Formula; Space group; Case; Theory; Remark; Result
URuSb2; P4/nmm; -; HSE06; -; "electronic DOS in a window of about ±0.2 eV centered on the Fermi energy 0.438 states/eV per atom; electron spin polarization in an energy window around E_F 15.78 %; highest spin magnetic moment among all atomic sites 2.144 μB"
ZnZr3P; Cmcm, no. 63; on the lattice of Zr3SiP; PET-MAD-S 1.6 (machine-learned potential); doubtful: it relaxed to a cell whose proportions differ from the given one's by over 8%; "modulus of rigidity (Hill average) 43.41 GPa; VRH Young's modulus 116.6 GPa; Poisson's ratio (Voigt–Reuss–Hill average) 0.343; longitudinal sound velocity v_l (polycrystalline) 5.435 km s⁻¹; polycrystalline shear wave velocity 2.655 km s⁻¹; Debye temperature from elastic constants 327.4 K"
ZnCaOTe; P63mc, no. 186; -; PBEsol; -; "mass density 4.935 g/cm^3; average nearest-neighbor distance 2.191 Å; unit cell dimension a 4.009 Å; lattice parameter c 12.04 Å; average Ca-site bond length (3 nearest neighbors) 2.356 Å"
Na2CuCl3; I4/mmm; -; HSEsol; -; calculated E_g 3.0 eV
Pt2Pd3RuSi3; Amm2, no. 38; -; PBEsol+SOC; -; electronic DOS in a window of about ±0.2 eV centered on the Fermi energy 0.517 states/eV per atom
As2Se3; -; isolated sheet, +2.4% biaxial strain in its plane; HSE06@PBE; -; calculated minimum vertical band gap 1.266 eV
Al4Cu2CoTa; P4/mmm, no. 123; -; MACE-MPA-0 (machine-learned potential); doubtful: it relaxed to a cell whose proportions differ from the given one's by over 8%; bulk modulus 151 GPa
HfSi5N8; I-4; +2% biaxial strain in the (001) plane; GFN1-xTB (tight binding); -; calculated minimum vertical band gap 2.116 eV
Y4Au3Zn; P4/mmm; -; SCAN+rVV10; -; electronic DOS in a window of about ±0.2 eV centered on the Fermi energy 0.507 states/eV per atom
Sn3VSe8; P-3m1, no. 164; -2.25% biaxial strain in the (0001) plane; r²SCAN+SOC; -; calculated E_g 0.0 eV
GaTi5; Cmmm, no. 65; -; r2SCAN; -; electronic DOS in a window of about ±0.2 eV centered on the Fermi energy 1.190 states/eV per atom
CoNiCl6; P-31m; -; rev-vdW-DF2+SOC; doubtful: the average over energy may be far from the value at the Fermi level itself, and can even change the other way; electronic DOS in a window of about ±0.2 eV centered on the Fermi energy 0.489 states/eV per atom
PtCo6Rh; P-6m2, no. 187; -; vdW-DF2; -; formation energy per atom 0.0 eV per atom
ordered InP0.4As0.6; I-4m2, no. 119; +1.6% biaxial strain in the (110) plane; GFN1-xTB (tight binding); -; "elastic strain energy 2.383 meV atom⁻¹; average in-plane stress (tensile positive) 0.867 GPa"
Ti3Bi4O12; I4/mmm, no. 139; -; LAK; -; median optical transition energy E_med 6.181 eV
NbVO4; P-421m, no. 113; -; LDA; -; total magnetic moment per atom 0.3 Bohr magnetons per atom
Ni4Co15Fe; P4/mmm, no. 123; -; PET-OMat-S (machine-learned potential); -; "modulus of rigidity (Hill average) 90.70 GPa; VRH Young's modulus 232.9 GPa; C11 247.1 GPa; C12 149.1 GPa; C13 144.1 GPa; C33 247.0 GPa"
MoHfSnS6; P3m1, no. 156; -; r²SCAN+rVV10; -; electronic DOS in a window of about ±0.2 eV centered on the Fermi energy 0.188 states/eV per atom
TiSnPb2O6; P4/mmm, no. 123; -; r2SCAN; -; "lowest photon energy hν with α ≥ 10 μm⁻¹ 3.570 eV; R(589 nm) 20.94 %; index of refraction n for 589 nm light 2.687; extinction coefficient at 589 nm 0.000; index of refraction n for 193 nm light 2.596; extinction coefficient at 193 nm 1.510"
Al4AuSc2Ge2; I4/mmm, no. 139; -; LAK; doubtful: it includes the strain energy of another functional's geometry; formation energy per atom -0.4 eV per atom
V3Se2Te4; P3m1; -; HSE06+D3(BJ); -; total magnetic moment per atom 0.3 Bohr magnetons per atom
Al4PtCo2Ir; R-3m, no. 166; -; LDA; -; volume per atom 12 Å3/atom
AlCu2Co2Ni; Imm2, no. 44; -; PET-OMat-S (machine-learned potential); -; lowest zone-center optical phonon frequency (negative if imaginary) -104.9 1/cm
Al5Mo; R-3c, no. 167; -; r²SCAN-L; doubtful: it includes the strain energy of another functional's geometry; energy relative to the P321 phase 3.04 meV atom⁻¹